Calculated properties

We ran r²SCAN on Sc2Rh4Ir2B in I4/mmm and found that its electrons per atom (filled shells, Sc 3d) is 1.8, its band centre from the Fermi level (filled shells, Sc 3d) is -2.42 eV, its electrons per atom (filled shells, Rh 4d) is 8.2, its band centre from the Fermi level (filled shells, Rh 4d) is -2.73 eV, its electrons per atom (filled shells, Ir 5d) is 7.9 and its band centre from the Fermi level (filled shells, Ir 5d) is -2.90 eV.
We ran r²SCAN on 6H-Ba3YRu2O9 and found that its electrons per atom (filled shells, O 2p) is 5.0 and its band centre from the valence band top (filled shells, O 2p) is -3.38 eV.
We ran r2SCAN+rVV10 on SrSn3Te4 in P4/mmm and found that its elastic constant (C11) is 78.2 GPa, its elastic constant (C12) is 39.7 GPa, its elastic constant (C13) is 5.3 GPa, its elastic constant (C33) is 115 GPa, its elastic constant (C44) is 5.4 GPa and its elastic constant (C66) is 58.1 GPa.
When K2NpCl6 in #12 is calculated with r2SCAN+U, the formation energy is -2.2 eV per atom.
We ran r²SCAN on ScMg4Hf in #123 and found that its nearest neighbours (Mg–Hf) is 3.13 Å, its nearest neighbours (Mg–Mg) is 3.15 Å and its nearest neighbours (Sc–Sc) is 3.17 Å.
We ran r2SCAN+rVV10 on SbAs3 in #166 and found that its quadrupole coupling size (As) is 48.2 MHz and its highest NQR line (As) is 26.6 MHz.
We ran r2SCAN with spin–orbit coupling on K3CuTe2 in #167 and found that its valence spin splitting is 0.00 meV, its valence spin splitting coefficient α is 0.00 eV Å, its conduction spin splitting is 0.00 meV and its conduction spin splitting coefficient α is 0.00 eV Å.
We ran r²SCAN on PbGaO(BO3) in #62 and found that its field gradient Vzz (B) is 2.55 ×10²¹ V/m², its field gradient's asymmetry (B) is 0.07, its quadrupole coupling size (B) is 2.50 MHz and its highest NQR line (B) is 1.25 MHz.